Calculated properties

Crystal	Case	Method	Remark	Result
tetragonal rutile SnO2	point defect C(O), spin magnetic moments of 1 and 0 μB in charge states +3 and +2, respectively	HISS	it has rearranged away from the named sites; the same atoms are lower as another defect; a lower electronic state was found; the carrier changes its orbital on the way; one vibration describes it poorly; from an extrapolated curve; such barriers missed their lab check, and real ones can be far lower	classical barrier for electron capture at charge state +3 (configuration-coordinate diagram) 0.17 eV
the first intermediate in the aqueous cleavage of the In-O bond of In(OH)F(H2O)-OIn(OH)2(H2O) (a cluster model of In2O3) by HF2⁻	3 further explicit waters, etchant at 1 mol/L, a path on which the metal first binds the new group; at this point: with the bond whole and a new group other than water on the metal	B3LYP-D4/C-PCM	-	interatomic distance r(In-O) for the bond to the departing group 2.195 Å